Simulation summary

palladium nickel silicide PdNi2Si4 [R-3m], (11-20) facet, thickness t = 9.1 Å by HSE06 => density of states N(E) averaged over approximately E_F ± 0.2 eV 0.231 states/eV per atom